Calculated properties

GGA-PBEsol run on 3R-copper indium oxide, point defect N_O, on 1 of 14 sublattice sites finished: net spin magnetisation per cell = 1 μ_B, maximum local spin moment = 0.162 μ_B
GGA-PBEsol run on L12 Fe₃Ge, neutral point defect V_Fe, 32-atom simulation cell, Fe-rich chemical potentials finished: energy of formation = 1.10 eV
GGA-PBEsol run on ZrB₁₂ (zirconium dodecaboride) (Fm3̄m, #225), (001)-oriented surface, 7.4 Å thick finished: avg. NN distance rNN = 1.744 Å, extent of the slab's atomic coordinates along the surface normal = 6.090 Å, minimum nearest-neighbour distance = 1.648 Å
PET-MAD-S 1.6 (machine-learned potential) run on Pb₂TeS (P4/mmm, #123) (remark: doubtful: the cell and its end members may not have kept one structure) finished: alloy formation enthalpy from the Fm3̄m parent compounds PbS and PbTe = 91.01 meV atom⁻¹
MACE-MPA-0 (machine-learned potential) run on NbMo (Cmm2), neutral Nb vacancy (site 3 of 3), 24-atom cell, Nb-rich finished: energy of formation = 3.55 eV
GGA-PBE run on Si₂CGe (P3m1, #156), point defect N_C (site 3 of 4), on 1 of 12 sublattice sites finished: a = 3.517 Å, cell parameter along the c axis = 23.65 Å, avg. dopant–NN distance (4 neighbors) = 2.089 Å, change in cell volume per atom = 1.043 %
LDA run on Ni (Fm-3m) finished: density of electronic states g(E) within roughly 0.2 eV on either side of the Fermi level = 1.653 states/eV per atom, average band velocity magnitude at EF = 2.886 10⁵ m/s, spin polarization P close to the Fermi level = -79.59 %, maximum local spin moment = 0.620 μ_B [measured: ordered moment = 0.6 μB (fcc, for Ni, 0 K, neutron diffraction)]
r2SCAN+D3(BJ) run on SnPt₂S₂Se₄ (C2, #5) finished: volume per atom = 22.9 A^3/atom
GGA-PBEsol run on Ge2SbAuTe5 (P3m1) finished: theoretical electronic band gap = 0.00 eV
rigid-ion Morse (force field) run on GeSiO₄ (P2₁2₁2, #18), (010)-oriented surface, 4.7 Å thick finished: surface energy σ = 1.30 J/m^2
RPBE run on PtNiSi₂ (Pmn2₁, #31) finished: density of electronic states g(E) within roughly 0.2 eV on either side of the Fermi level = 0.266 states/eV per atom
LDA run on Pb₂SiGeO₆ (Cm, #8) finished: volume per atom = 13.9 A^3/atom
GGA-PBEsol run on Ti₂Pt₂SiGe (P4̄m2, #115) (remark: doubtful) finished: mean electronic dielectric constant ε∞ = 18.55, n∞ (orientational average) = 4.306
GGA-PBE run on SnSeS (Imma) finished: density = 4.835 g/cm3, avg. NN distance rNN = 2.656 Å, a = 7.539 Å, b = 7.788 Å, cell parameter along the c axis = 10.75 Å, average distance between S and its 3 nearest neighbours = 2.619 Å
PBEsol+D3 run on Ga2AlP3 (P3m1), neutral F interstitial, 24-atom cell (remark: doubtful) finished: net spin magnetisation per cell = 0.014 μ_B, maximum local spin moment = 0.001 μ_B
r²SCAN run on Hf₂Ti₃CN₄ (R3̄m, #166), neutral point defect Hf_Ti (site 1 of 2), 40-atom simulation cell finished: mean radial shift ⟨Δr⟩ of the defect's first neighbours (negative if inward) = 0.036 Å, maximum host-atom displacement Δr_max = 0.060 Å
r²SCAN run on TaNbRu₆ (C2/m, #12), neutral point defect V_Ta, 32-site supercell, all Δμ = 0 relative to the elemental phases finished: energy of formation = 3.88 eV
GGA-PBE run on GeC (R-3m), (11-20) surface, 9.8 Å film finished: surface energy σ = 1.30 J/m^2
GGA-PBE run on Al2B2PN3 (P3m1) (remark: doubtful: the cell and its end members may not have kept one structure) finished: alloy formation enthalpy from the P3m1 parent compounds AlBN₂ and AlBP₂ = -17.80 meV atom⁻¹
GGA-PBE run on In₅P₄As (R3m, #160), (112̄0)-oriented surface, 6.4 Å thick finished: surface energy σ = 0.58 J/m^2
HSE03 run on MoS₂ (molybdenum(IV) sulfide), ultrathin sheet finished: ionization potential = 6.25 eV
GGA-PBEsol run on NaCuSe (P4/nmm), neutral Se vacancy, 24-atom cell, from the pure elements finished: energy of formation = 2.65 eV
GGA-PBE run on θ-Al2O3 (C2/m), (001) surface, 11.0 Å film finished: EA = 3.82 eV [measured: Al2O3 (phase not stated): electron affinity = 1 eV]
GGA-PBE run on Bi2Sb2Se3Te3 (Cm), (010) surface, 4.2 Å film finished: EA = 3.44 eV